Computed values

Q: What does r²SCAN+rVV10 with HSE06 band edges give for Ia-3 Y2O3(110) on Fm-3m CaF2(110)?
A: The valence offset (film less substrate) is 2.73 eV and the conduction offset (film less substrate) is -1.08 eV.

Task: estimate the r²SCAN+rVV10 result for Fm-3m Au(111) on R-3c NdAlO3(11-20).
Answer: shortest distance across 2.36 Å and interface dipole 0.725 eV

Q: What does r²SCAN+rVV10 with HSE06 band edges give for the monoclinic BiS2(10-1)/orthorhombic In4Se3(010) heterojunction?
A: The valence offset (film less substrate) is -0.923 eV and the conduction offset (film less substrate) is -0.120 eV.

Task: estimate the r²SCAN+rVV10 result for monolayer WSSe (S side down) supported on Au(111).
Answer: unrelaxed work of separation 0.609 J/m², spacing 2.85 Å, work function of the contact 5.25 eV and change of vacuum level on adding the sheet -1.29 eV